At the r2SCAN meta-GGA level, the (100) face of Nb₂Fe (I4/mcm) (12.0 Å film) shows an E_vac − EF of 3.20 eV.
At the r2SCAN meta-GGA level, the (111) surface of UAl3 (Pm-3m) (9.7 Å film) (remark: not the ground state; doubtful) shows an E_vac − EF of 3.52 eV.
At the DFT (PBEsol) level, the (110) surface of half-Heusler ZrPdGe (F-43m) (6.5 Å film) shows an E_vac − EF of 4.08 eV.
At the r2SCAN meta-GGA level, the (0001) face of CaIrO₃ (R3̄) (19.4 Å film) shows an E_vac − EF of 4.84 eV.
At the HSE06 hybrid DFT level, the (010) face of Ta₅Mo₃ (C2/m) (4.8 Å film) shows an E_vac − EF of 3.61 eV.
According to rMS-RPBEl, the (001) face of Mg₂La₈In (C2/m) (15.2 Å film) has an E_vac − EF of 2.83 eV.
At the HISS level, the (11-20) surface of SrYPt2P2 (P-3m1) (6.1 Å film) shows an E_vac − EF of 4.19 eV.
At the r²SCAN+SOC level, the (110) surface of La5PtZn4 (P4/mmm) (7.8 Å film) shows an E_vac − EF of 3.03 eV.
According to MS-B86bl, a (100) film of LaAuInGa2 (about 9 Å thick ({100} on the underlying tetragonal axes), with Al for the outermost Ga) has an E_vac − EF of 3.94 eV.
According to HSE06 hybrid DFT, the (11-20) surface of Ca2LaAg2Ge2 (R-3m) (11.4 Å film) has an E_vac − EF of 3.20 eV.
At the HISS level, the (112̄0) face of YSc₂Pd₄Zn (R3̄m) (11.4 Å film) shows an E_vac − EF of 3.58 eV.
According to r2SCAN meta-GGA, a (110) film of YPtPdIn (about 12 Å thick) has an E_vac − EF of 3.63 eV.
At the r²SCAN+SOC level, the (110) face of TiIrZnGa (F4̄3m) (6.5 Å film) shows an E_vac − EF of 4.44 eV.
At the HSE06 hybrid DFT level, the (110) face of CoCu₃Al₄ (P4/mmm) (4.1 Å film) shows an E_vac − EF of 4.57 eV.
According to DFT (PBEsol), the (112̄0) face of V₃Ru₄Zn (R3̄m) (6.3 Å film) has an E_vac − EF of 4.87 eV.
According to r2SCAN meta-GGA, the (101̄0) face of Nb₂RhAl₃ (P6₃/mmc) (9.0 Å film) has an E_vac − EF of 3.92 eV.
At the DFT (PBEsol) level, the (110) surface of Cs2NbBr2I4 (C2/m) (6.8 Å film) shows an E_vac − EF of 3.73 eV.
At the HSE06 hybrid DFT level, the (001) surface of Ti2Nb (I4/mmm) (13.1 Å film) shows an E_vac − EF of 3.33 eV.
At the HSE06 hybrid DFT level, the (110) surface of Hf2Au3 (I4/mmm) (9.8 Å film) shows an E_vac − EF of 4.45 eV.
According to BLYP, the (100) face of BaZn₂Bi₂ (I4/mmm) (10.0 Å film) has an E_vac − EF of 3.15 eV.
According to DFT (PBEsol), the (10-10) surface of Mg2Ga (P-62m) (14.0 Å film) has an E_vac − EF of 3.48 eV.
According to DFT (PBEsol), the (101̄0) face of Sr₃PtGa₃Ge₂ (P6̄2m) (18.6 Å film) has an E_vac − EF of 2.76 eV.
According to DFT (PBEsol), the (001) face of HfTi₂Sb (Cmcm) (7.8 Å film) has an E_vac − EF of 4.03 eV.
At the DFT (PBEsol) level, the (100) face of MgY₂Ga₂ (P4/mbm) (3.7 Å film) shows an E_vac − EF of 3.21 eV.
According to DFT (PBEsol), the (001) face of Mn₂Ni₄Zn₃ (C2/m) (22.1 Å film) has an E_vac − EF of 4.37 eV.
According to r²SCAN+SOC, the (001) face of Zr₄NbC₄ (I4/m) (4.7 Å film) has an E_vac − EF of 3.31 eV.
At the BEEF-vdW level, the (001) face of Ta₂RuPt (C2/m) (4.8 Å film) shows an E_vac − EF of 5.05 eV.
At the HSE06 hybrid DFT level, the (112̄0) face of CaYPt₄Sn₂ (P6̄m2) (11.3 Å film) shows an E_vac − EF of 3.95 eV.
According to HSE06 hybrid DFT, the (110) face of La₂CrGa₆ (Fm3̄m) (6.3 Å film) (remark: not the ground state) has an E_vac − EF of 3.88 eV.
At the r2SCAN meta-GGA level, a (110) film of ordered Zr₀.₅Ti₀.₅Pd (about 13 Å thick (on the ordered crystal's own axes)) shows an E_vac − EF of 3.88 eV.
According to r2SCAN meta-GGA, a (110) film of TaPd2Zn (about 8 Å thick, with Co for the outermost Pd) (remark: doubtful) has an E_vac − EF of 4.49 eV.
At the HISS level, a (100) film of Ti₂Al₃ (about 8 Å thick ({110} on the underlying cubic axes), with Ge for the outermost Al) shows an E_vac − EF of 3.92 eV.